Calculated properties

harmonic transition-state theory on r²SCAN+rVV10//rev-vdW-DF2 run on Ir(acac)3 + O → Ir(acac)2 + CH3C(O)2CHC(CH3)O, all adsorbed on Ir(100), acac: acetylacetonate (remark: the same calculation in rev-vdW-DF2 missed its lab check on barriers; the saddle is only one stage's, and another may be higher; DFT didn't follow the whole path) finished: log10 of the forward rate coefficient in s⁻¹ per surface site at 200 °C, for unit coverages of the reactants = -3.0, log10 of the forward rate coefficient in s⁻¹ per surface site at 300 °C, for unit coverages of the reactants = -0.1, log10 of the forward rate coefficient in s⁻¹ per surface site at 400 °C, for unit coverages of the reactants = 1.9, log10 of the reverse rate constant in s⁻¹ at 300 °C, per site at unit coverages = -19.1
harmonic transition-state theory on RPBE//rev-vdW-DF2 run on the reaction Rh(CH2CHCH2)2(CH2CHCH)* → Rh(CH2CHCH2)2* + CH2CHCH* on Rh(100) (remark: a bond is so stretched that an adsorbate may be little more than its pieces; the path may not begin at the reactant's pose) finished: log10(k_f/s⁻¹) at 200 °C = 11.4, log10(k_f/s⁻¹) at 300 °C = 11.8, log10(k_f/s⁻¹) at 400 °C = 12.0